Computed values

Crystal & System & Method & Remark & Result \\
\hline
Ru growth on Ru(0001) by thermal ALD, half-cycle A: Ru(Me-amd)2(CO)$_2$, half-cycle B: N$_2$H$_4$ & doses: 10 Pa for 2 s then 100 Pa for 10 s, with 5 s purges, Me-amd: N,N'-dimethylacetamidinate & a mean-field microkinetic model on optB88-vdW//rev-vdW-DF2 (worse than guessing on published processes) & this model missed its lab check; the model has no sink for the precursor's carbon, so any that stays limits growth & lower limit of the ALD temperature window (scanned from 50 to 400 °C) 200 °C \\
thermal ALD of Ir on Ir(111) from IrCl3, then HCOOH & doses: 10 Pa for 2 s then 100 Pa for 10 s, with 5 s purges & a mean-field microkinetic model on optB88-vdW//rev-vdW-DF2 (worse than guessing on published processes) & this model missed its lab check & lower limit of the ALD temperature window (scanned from 50 to 400 °C) 125 °C; maximum ALD window temperature in a 50–400 °C scan 225 °C \\
thermal ALD recipe for Rh on Rh(111) (Rh(Me-amd)(CO)$_2$ pulse, purge, H$_2$ pulse, purge) & doses: 10 Pa for 2 s then 100 Pa for 10 s, with 5 s purges, Me-amd: N,N'-dimethylacetamidinate & a mean-field microkinetic model on RPBE//rev-vdW-DF2 (worse than guessing on published processes) & this model missed its lab check; the model has no sink for the precursor's carbon, so any that stays limits growth; near this end, may be a numerical spike; near this end, growth that counts as self-limited may still rise with the dose & lower limit of the ALD temperature window (scanned from 50 to 400 °C) 150 °C \\